First-principles data

Formula, Space group, Method, Remark, Result, experiment
Ba2MgGa4Al3, "P-4m2, tetragonal", DFT (r2SCAN), -, "mean ε2 over 800–2500 nm (interband only, no Drude term) 27", -
Rh4Sn3Te, "Pm, monoclinic", DFT (r2SCAN), -, per-atom electron population of the occupied Rh(4d) states 8.5; normalized first moment of the occupied Rh 4d projected density of states about E_F -2.49 eV; per-atom electron population of the occupied Sn(5s) states 1.4; normalized first moment of the occupied Sn 5s projected density of states about E_F -7.71 eV; per-atom electron population of the occupied Sn(5p) states 2.5; normalized first moment of the occupied Sn 5p projected density of states about E_F -3.35 eV, -
C5H5N3O, "P21/c, monoclinic", hybrid DFT (HSE06), -, theoretical band gap E_g 4.22 eV, -
LiAu6In, "P-6m2, hexagonal", DFT (r2SCAN), -, 5d-projected local density of states at the Fermi level per eV per gold atom 0.082; 5s-projected local density of states at the Fermi level per eV per indium atom 0.10; 5p-projected local density of states at the Fermi level per eV per indium atom 0.35, -
Sc3Ag2Zn7, "R-3m, rhombohedral", DFT (r2SCAN), -, formation enthalpy -0.29 eV per atom, -
KTlSnTe2, "C2/m, monoclinic", r2SCAN+rVV10, -, theoretical E_g^dir (with SOC) 0.88 eV, -
LiSr2ReN4, "P21/m, monoclinic", r2SCAN + spin-orbit coupling, -, VB spin splitting 0.00 meV; k-linear spin-splitting coefficient of the valence band 0.00 eV Å; conduction-band spin splitting 0.00 meV; CB spin-splitting coefficient α 0.00 eV Å, -
La5Co2, C2/c, DFT (r2SCAN), "metallic, and in good metals electrons carry most of the heat", B/G 2.60; speed of longitudinal sound waves 2.85 km s⁻¹; v_t 1.44 km s⁻¹; v_m 1.61 km s⁻¹; Debye temperature (Θ_D) 157 K; minimal lattice thermal conductivity (k_min) 0.34 W m⁻¹ K⁻¹, -
PbS, "Cmcm, orthorhombic", r2SCAN+rVV10, -, per-atom electron population of the occupied Pb(6s) states 1.9; band center ε_6s − E_VBM of occupied Pb states -7.00 eV; per-atom electron population of the occupied Pb(6p) states 1.6; per-atom electron population of the occupied S(3p) states 4.7; band center ε_3p − E_VBM of occupied S states -2.14 eV, -
BiInGeO5, "C2/c, monoclinic", DFT (r2SCAN), -, electron effective mass m* 1.10 m_0, -
Sr2CaAmO6, "P21/c, monoclinic", DFT (r2SCAN), -, mean Bader effective charge Q_B of Sr 1.62 e; mean Bader effective charge Q_B of Ca 1.58 e; mean Bader effective charge Q_B of Am 2.49 e; mean Bader effective charge Q_B of O -1.22 e, -
Sr2Pt4Al3Ge, P-4m2, DFT (r2SCAN), -, "ε″ (interband, 3 eV) 6.0; ε″ (interband, 5 eV) 4.8", -
CsLuF4, "Cmcm, orthorhombic", DFT (r2SCAN), -, formation enthalpy -3.91 eV per atom, -
CaYCuZn, F-43m, DFT (r2SCAN), -, "unscreened plasma energy of the conduction electrons 4.78 eV; energy of the lowest-lying plasmon 11.81 eV; quasi-static Q_LSPR (−ε_1/ε_2) at 633 nm 0.46; solar absorptance α_s (opaque) 38 %; daylight transmission at 10 nm thickness 51 %; mean ε2 over 800–2500 nm (interband only, no Drude term) 24", -
BaIr2Zn3, "Cmcm, orthorhombic", DFT (r2SCAN), -, theoretical band gap E_g 0.00 eV, -
La4MgIn2, "R-3m, rhombohedral", DFT (r2SCAN), -, per-atom electron population of the occupied La(5d) states 2.2; normalized first moment of the occupied La 5d projected density of states about E_F -1.29 eV; per-atom electron population of the occupied La(4f) states 0.1; normalized first moment of the occupied La 4f projected density of states about E_F -0.90 eV; per-atom electron population of the occupied In(5s) states 1.2; normalized first moment of the occupied In 5s projected density of states about E_F -5.39 eV, -
RhCuAuIn, "Pmmm, orthorhombic", DFT (r2SCAN), -, average volume per atom 15.6 Å³ per atom, -
ScMgPd4Ga2, "P4/mmm, tetragonal", DFT (r2SCAN), -, per-atom electron population of the occupied Ga(4p) states 2.5; normalized first moment of the occupied Ga 4p projected density of states about E_F -3.32 eV, -
inverse spinel NiAl2O4, "Imma, orthorhombic", hybrid DFT (HSE06), -, theoretical band gap E_g 5.06 eV, "NiAl2O4 (spinel, Fd-3m): optical gap = 3.34 eV (ceramic, 298 K, UV-Vis absorption)"
Bi2NiF8, "C2/m, monoclinic", r2SCAN+U+rVV10, -, effective electron mass in the b direction 10 m_0, -
Ta5VIr2, P-4m2, DFT (r2SCAN), -, formation enthalpy -0.52 eV per atom, -
C11H8N2OPbS, "P-1, triclinic", r2SCAN+rVV10, -, per-atom electron population of the occupied N(2p) states 3.6; band center ε_2p − E_VBM of occupied N states -4.23 eV; per-atom electron population of the occupied H(1s) states 0.7; band center ε_1s − E_VBM of occupied H states -6.00 eV; per-atom electron population of the occupied Pb(6s) states 1.9; band center ε_6s − E_VBM of occupied Pb states -6.29 eV, -
NaIO2F2, "Cmcm, orthorhombic", DFT (r2SCAN), -, effective hole mass along the crystallographic c axis 1.1 m_0; a-axis hole effective mass 12 m_0, -
Pd4PtAu7, "P-3m1, trigonal", DFT (r2SCAN), -, mean Bader atomic volume of palladium 15.4 Å³; mean Bader atomic volume of platinum 16.8 Å³; mean Bader atomic volume of gold 16.9 Å³, -